First-principles data

r²SCAN+rVV10 gives La2ZnRhSe6 [P1] (no spin) a density ρ of 6.35 g/cm3 and an atomization energy per atom of 4.63 eV atom⁻¹.

r2SCAN predicts that CrCu3W2 [#194] has an E_f of 0.32 eV atom⁻¹.

r2SCAN predicts that Hf7O16Sr2 [#148] has a mean linear thermal expansion coefficient at 300 K within the full quasi-harmonic approximation (r2SCAN) of 7.1 ppm/K, a r²SCAN fraction of the positive part of CTE(300 K) compensated by modes with γ_i < 0 of 0.00 %, a min. directional CLTE (r2SCAN, 300 K) of 6.7 ppm/K and a highest linear thermal expansivity over all directions at 300 K from r2SCAN of 7.0 ppm/K.

r²SCAN+U predicts that Cu3FeRh4O9 [Cmc21] has a theoretical band gap of 1.20 eV.

r2SCAN predicts that NaScGaZr2N5 [R3m] has a bulk modulus B of 156 GPa.

r²SCAN+U predicts that FeO3Rh [#160] has an E(trial's own order) − E(lowest order found, collinear or not) of 18.0 meV per magnetic atom, a noncollinear stabilization energy with the crystal structure held fixed of 23.1 meV per magnetic atom, an angle between the closest noncollinear magnetic moments of 120 degrees, an energy lowering from the most stable collinear to a non-collinear spin structure of 18.0 meV per magnetic atom, a noncoplanar stabilization energy relative to the most stable coplanar or collinear spin configuration of 0.0 meV per magnetic atom and an energy gain of the most stable spin configuration, collinear or otherwise, over ferromagnetic alignment of 283 meV per magnetic atom.

r²SCAN+U predicts that MgFe2Al2GeV2O12 [R3] has a density ρ of 4.78 g/cm3 and an energy above the convex hull of competing phases of 63 meV/atom.

r2SCAN predicts that MnAu4 [I4/m] has a largest atom-resolved magnetic moment of 4.29 μB, a saturation magnetisation μ_0M_s of 0.60 T, a magnitude of the spin polarisation P at the Fermi energy of 5 % and a magnetic energy difference ΔE = E_other − E_FM (lowest-energy other order) of 21 meV per magnetic atom. When MnAu4 (I4/m) is measured, the ordered moment is 4.15 μB (for Mn) and the saturation moment per atom is 0.83 μB (macroscopic magnetization).

r2SCAN predicts that SrCoP [I41md] has an elastic shear modulus of 43 GPa and a Young's modulus of 106 GPa.

r²SCAN+rVV10 predicts that GaSnSbSe5 [C2/m] (no spin) has an E_f of -0.43 eV atom⁻¹.

r²SCAN+rVV10 predicts that Ag2SnTe3 [#70] has an elastic shear modulus of 22 GPa and a Young's modulus of 60 GPa.

r²SCAN+U+rVV10 gives O4Pb3Ti [#8] an E_f of -1.86 eV atom⁻¹.